r²SCAN gives L10 VRh (r2SCAN structure) (remark: the lattice has imaginary phonons at 295 K in one or more functionals) a product ρλ of resistivity and mean free path (constant mean free path, along a) of 4.99 ×10⁻¹⁶ Ω m², a product ρλ of resistivity and mean free path (constant mean free path, along c) of 5.76 ×10⁻¹⁶ Ω m² and a product ρλ of resistivity and mean free path (constant mean free path, from the conductivity's mean over directions) of 5.22 ×10⁻¹⁶ Ω m². HSE06 gives an iron dopant on an indium site in rhombohedral ZnInGaO4 (indium gallium zinc oxide) [R3m] (ordered model, neutral, 5 unpaired electrons) an on-site force constant of Fe (softest direction) of 8.2 eV/Å², an on-site force constant of Fe (intermediate direction) of 13.5 eV/Å² and an on-site force constant of Fe (stiffest direction) of 13.5 eV/Å². r²SCAN ΔSCF on r²SCAN+rVV10 geometries gives a C atom (in C6H15O3Si; bonded to 3 H and C; one of 3 alike) of reacted Si(OEt)4 (split into C6H15O3Si (on Al and Ru) and C2H5O (on Al and Ru)) on clean (110)-oriented RuAl surface (coverage 1.00 per nm²) (remark: its lab check passed, but had no case like this; other products may be lower) a core-level C 1s binding energy (from the Fermi level, calibrated to one measured line) of 284.97 eV. transition-state theory on ωB97M-V//r²SCAN+rVV10 predicts that the reaction C3H9Si* + H2 → C3H10Si + H* at a full inhibitor layer of (dimethylamino)trimethylsilane (bound by SiMe3(NMe2) + H* → SiC3H9* + C2H7N; 2.7 per nm²) on amorphous WO3 with an OH density of 4.1 nm⁻², as a model of native W oxide (1.46 nm² cell, gas at 10 Pa) (remark: r2SCAN+rVV10 missed its lab check on layers' densities and losses; a higher saddle may lie on the way; one patch of a glass that a learned potential made; the loss may only thin the layer) has a log10 of the net rate per site in s⁻¹, ignoring competing reactions (150 °C) of -24.4, a log10 of the net rate per site in s⁻¹, ignoring competing reactions (250 °C) of -19.1, a log10 of the net rate per site in s⁻¹, ignoring competing reactions (350 °C) of -15.6 and a log10 of the net rate per site in s⁻¹, ignoring competing reactions (450 °C) of -13.0. HSE06 on r²SCAN geometries gives a Zn atom (neighbours O at 1.83, 1.84 and 2.04 Å; nearest metal In at 2.90 Å; 2.4 Å from the defect) at an O vacancy (charge +2; the missing O was bonded to 1 Ga and 2 Zn; nearest metals Zn at 2.4 Å, Zn at 2.5 Å, Ga at 2.7 Å, In at 2.9 Å and Ga at 3.4 Å) in amorphous In-Ga-Zn-O (In:Ga:Zn = 5:1:3) (remark: such values missed their lab check; a learned potential made the glass; the sign means little, as η is near 1) a quadrupole coupling C_Q of ⁶⁷Zn of -48.9 MHz and a field-gradient asymmetry η of 0.94. transition-state theory on rev-vdW-DF2//r²SCAN+rVV10 gives the reaction MoOCl3* + H2 → MoHOCl2* + HCl on amorphous HfO2 with 6.7 OH per nm², carrying the product of MoOCl4 → MoOCl3* + Cl* (1.19 nm² cell, gas at 10 Pa) (remark: not checked against measurements; a lower path may exist; one patch of a glass that a learned potential made; other bonds change too; the precursor's own reaction is doubtful; the reference surface relaxed to a lower form) a log10 of the reverse rate constant in s⁻¹ (250 °C) of 8.0. DD-PBE0 on HSE06 geometries predicts that a substitutional germanium dopant complexed with a substitutional zinc dopant in Si (silicon) (charge -1, spin 1/2, about Cs symmetry, nucleus: Si with 4 Si at 2.35 to 2.36 Å, 5.97 Å from the atom with the most spin) (remark: sensitive to the k-mesh; the isotropic part lacks core polarization) has an isotropic ²⁹Si hyperfine coupling a of -9.06 MHz and an axial ²⁹Si hyperfine coupling b (A∥ = a + 2b) of -3.52 MHz. optB88-vdW//r²SCAN+rVV10 predicts that the reaction O-H* + Ru(C6H6)(chd) → O-Ru(C6H6)(chd·H)* (Ru(C6H6)(chd) = (benzene)(1,3-cyclohexadiene)ruthenium) at a full inhibitor layer of acetic acid (bound by AcOH + OH* → C2H3O2* + H2O; 0.7 per nm²) on amorphous SiO2 with a methylated surface, used as a model of SiOCH, having 2.8 Si-CH3 and 1.4 OH per square nanometer (1.45 nm² cell) (remark: not checked against measurements; one patch of a glass that a learned potential made; the slab may have a lower form) has a reaction energy (from the separated reactants to the adsorbed products) of 0.34 eV.